Calculated properties

[rev-vdW-DF2] Sn3MoHfSe10 [Cm, #8], 2D slab, 2 layers: energy of cleavage = 0.36 J/m^2
[MS0] CdO, (110) thin film, about 11 Å thick: electron affinity χ = 4.51 eV
[PBEsol] CuNiZr4 [I422, #97]: ΔH_f = -0.24 eV atom⁻¹
[MS1] Ge3C2 [Imm2, #44]: density of states within about 0.4 eV of the Fermi energy = 0.050 states/eV per atom
[PET-OMAD-S (machine-learned potential)] CaYPd6 [P-6m2], neutral Y vacancy, 48-atom cell, from the pure elements: formation energy E_f = 5.61 eV
[EV93] Sr3SmRhO6 [R-3c]: largest on-site spin moment = 4.966 Bohr magnetons
[HISS] MoTi3N2 [C2/m, #12], (100) surface plane, 12.7 Å film: work function φ = 3.17 eV
[MS1] NdNaSe2 [R-3m, #166] (remark: doubtful: it includes the strain energy of another functional's geometry): ΔH_f = -1.81 eV atom⁻¹
[PBEsol] SnMnNa2Se4 [I-4, #82], neutral Na vacancy (site 1 of 2), 32-atom cell: total spin magnetic moment of the cell = 1 Bohr magnetons, largest on-site spin moment = 4.145 Bohr magnetons
[vdW-DF3-opt2] ZnYMg [P31m, #157]: density of states within about 0.4 eV of the Fermi energy = 0.752 states/eV per atom
[PBEsol] ZnMg4Ca2 [R-3m, #166], (0001) surface plane, 22.2 Å film: calculated energy gap = 0.00 eV
[SOGGA] Y6C2NTe3 [C2/m], (010) surface, 5.6 Å film: work function φ = 3.29 eV